Simulation summary

compound & case & theory & remark & mean ICOHP of the intact back bonds to F, O before the modification (surface Al bonded to 1 F of the added atoms) [eV] & mean ICOHP of the intact back bonds to F, O after the modification (surface Al bonded to 1 F of the added atoms) [eV] \\
\hline
rearranged form of fluorinated α-Al2O3(1-102), with terminal F and bridging F, after adsorbing 3.3 HF per nm² & surface unit cell of 1.22 nm² & r2SCAN+rVV10 & a rebuilt layer, which a real surface needn't reach; from a provisional projection & -5.75 & -5.00 \\